Simulation summary

MgO(111) with a bridging OH density of 13.1 nm⁻², band of the symmetric N-C stretch of CH3 bonded to N (3 modes per cell) at the reacting site after the step O-H* + Hf(NMe2)4 → O-Hf(NMe2)3* + HNMe2, simulation cell of 0.9 nm² by rev-vdW-DF2 (remark: such values missed their lab check in r2SCAN+rVV10; the product may have lower forms) → intensity-weighted centroid of the harmonic frequencies 937 cm^-1